Formula; System; Theory; Remark; Result
glassy Y2Si2O7; one N2 molecule; r²SCAN+rVV10; "not checked against measurements; a learned potential made the glass"; "solution energy at the lowest site (from the free gas, negative if bound, median over 5 cells) 0.27 eV; solution energy at the lowest site with zero-point energy (from the free gas, negative if bound, median over 5 cells) 0.34 eV"
amorphous Y2O3; one H2 molecule; rev-vdW-DF2 on r²SCAN+rVV10 geometries; "not checked against measurements; a learned potential made the glass; for the intact gas, which may also react with the glass; in some cells counted from a lower form of the glass"; solution energy at the lowest site (from the free gas, negative if bound, median over 5 cells) 0.07 eV
glassy TiSi2O6; one CH4 molecule; PBE0-D3(BJ) on r²SCAN+rVV10 geometries; "not checked against measurements; a learned potential made the glass; in some cells counted from a lower form of the glass"; solution energy at the lowest site (from the free gas, negative if bound, median over 5 cells) -0.33 eV
glassy GeS2; one Xe atom; r²SCAN on r²SCAN+rVV10 geometries; "not checked against measurements; a learned potential made the glass"; solution energy at the lowest site (from the free gas, negative if bound, median over 5 cells) 0.19 eV
glassy Hf2Si2O5N2; one H2O molecule; rev-vdW-DF2 on r²SCAN+rVV10 geometries; "not checked against measurements; a learned potential made the glass; for the intact gas, which may also react with the glass"; solution energy at the lowest site (from the free gas, negative if bound, median over 5 cells) -1.09 eV
glassy Ga2O3; one triplet O2 molecule; rev-vdW-DF2 on r²SCAN+rVV10 geometries; "not checked against measurements; a learned potential made the glass; the search can miss sites where the gas takes an electron or reacts"; solution energy at the lowest site (from the free gas, negative if bound, median over 5 cells) 0.79 eV
glassy LaAlO3; one H2 molecule; rev-vdW-DF2 on r²SCAN+rVV10 geometries; "not checked against measurements; a learned potential made the glass; in some cells a lower site may be missing, or a structure isn't fully relaxed"; solution energy at the lowest site (from the free gas, negative if bound, median over 5 cells) 0.03 eV
glassy Nb2O5; one H2O molecule; r²SCAN on r²SCAN+rVV10 geometries; "not checked against measurements; a learned potential made the glass; for the intact gas, which may also react with the glass; in some cells counted from a lower form of the glass"; solution energy at the lowest site (from the free gas, negative if bound, median over 5 cells) -1.08 eV
BSG oxide with a 4:15 B-to-Si atomic ratio (simulation cell Si30B8O72); one HF molecule; r²SCAN+rVV10; "not checked against measurements; the glass is a bond-switching model"; "solution energy at the lowest site (from the free gas, negative if bound, median over 5 cells) -0.57 eV; solution energy at the lowest site with zero-point energy (from the free gas, negative if bound, median over 5 cells) -0.50 eV"
glassy ZrSiO4; one H2O molecule; r²SCAN on r²SCAN+rVV10 geometries; "not checked against measurements; a learned potential made the glass; for the intact gas, which may also react with the glass"; solution energy at the lowest site (from the free gas, negative if bound, median over 5 cells) -1.06 eV